First-principles data

LuHI (space group R-3m) / r²SCAN+D3(BJ) / formation enthalpy -1.22 eV/atom
SnCo3Ge2 (space group #191) / RPA@r²SCAN / formation enthalpy -0.14 eV/atom